DFT-PBE gives Al1 N6 Sc5 (P31m) a computed minimum vertical band gap of 0.767 eV.